At the DFT-PBE level, an ultrathin sheet of Mo$_{3}$Te$_{2}$Se$_{4}$ shows a calculated VBM–CBM gap of 1.4 eV.

According to BLYP, the neutral point defect Li$_\text{i}$ in Cd$_{5}$ZnS$_{3}$Se$_{3}$ [No. 156] (48-atom host supercell, chemical potentials taken from the elemental phases) (remark: doubtful: it includes the strain energy of another functional's geometry) has an energy of formation of -0.2 eV.

According to MEAM (force field), the (110) surface of rock-salt TiN [Fm-3m] (7.4 Å film) has a surface energy σ of 2.5 J m-2.

According to HSE06@PBE, the (101) surface plane of Zn$_{2}$GeS$_{4}$ [No. 121] (thickness t = 9.3 Å) has a calculated VBM–CBM gap of 3.8 eV.

According to PET-OMat-S (machine-learned potential), the neutral point defect V$_\text{Si}$ in SnSiS$_{4}$ [No. 115] (24-atom host supercell, chemical potentials taken from the elemental phases) (remark: doubtful: it includes the strain energy of another functional's geometry) has an energy of formation of 5.0 eV.

At the DFT-PBEsol level, the (0001) surface plane of akimotoite (MgSiO$_{3}$) [No. 148] (thickness t = 9.1 Å) shows an ionization potential (IP) of 5.2 eV.

At the LAK level, IrAl$_{3}$ [No. 194] shows a mean density of states in a window of roughly ±0.4 eV centred on E$_{F}$ of 0.188 states/eV per atom.

According to DFT-PBEsol, Bi$_{2}$Sb$_{2}$Se$_{3}$Te$_{3}$ [No. 8] (remark: doubtful: the gap is so narrow that the bands may be crossed or inverted) has a calculated direct band gap of 0.082 eV.